Simulation summary

Crystal; Space group; Functional; E_form [eV atom⁻¹]
Sn2AgNaCl6; R3; r2SCAN+rVV10; -1.26
LaBaTe2; R-3m; r2SCAN+rVV10; -1.95
AcCs3Sb2O8; P-3m1; DFT-r2SCAN; -2.04
ordered Sr0.5Ca0.5WO4; I-4m2; DFT-r2SCAN; -2.82
Sc4RhIn12; Im-3m; DFT-r2SCAN; -0.37
ZrHf6Sc; Amm2; DFT-r2SCAN; 0.00
TiAcTlS4; P21/m; r2SCAN+rVV10; -1.64
AlNiY4; P21/m; DFT-r2SCAN; -0.23
C12H16Br4CuN2; P-1; r2SCAN+rVV10; -0.18
Mo2VB2; Cmmm; DFT-r2SCAN; -0.55
In2Ag2Ba; I4/mmm; DFT-r2SCAN; -0.34
Sr2InN; Cmcm; r2SCAN+rVV10; -0.68
Rb2PoI6; I4/m; r2SCAN+rVV10; -0.95
In6MgCa2; P6/mmm; DFT-r2SCAN; -0.34
TiSrH5; Pnma; DFT-r2SCAN; -0.55
Mg2RhPd9; P4/mmm; DFT-r2SCAN; -0.29
BaCuAs; P-6m2; r2SCAN+rVV10; -0.91
InZnAg3; P-1; DFT-r2SCAN; -0.02
K6H4S; Cmcm; r2SCAN+rVV10; -0.54
SrPd2As2; I4/mmm; DFT-r2SCAN; -0.73
N2S4O2; P-1; r2SCAN+rVV10; -0.11
SnCd2Cs2Te4; C2/m; r2SCAN+rVV10; -0.79
VCr2Ag2S6; C2/m; DFT-r2SCAN; -0.78
La2RhZn3; Pmm2; DFT-r2SCAN; -0.51
Zr8C3ON3; R-3m; DFT-r2SCAN; -1.56
Al12Ca; I4/mmm; DFT-r2SCAN; -0.04
Cs2SbBr6Cl; Fm-3m; r2SCAN+rVV10; -1.18
Nb6MoRh; I4/mmm; DFT-r2SCAN; -0.17
Co2CsP6O18; C2/m; r2SCAN+U; -2.26
Au13Cu3; Amm2; DFT-r2SCAN; -0.01
Si3As4; P-43m; DFT-r2SCAN; -0.05
InBaRb2As2; Pmc21; r2SCAN+rVV10; -0.76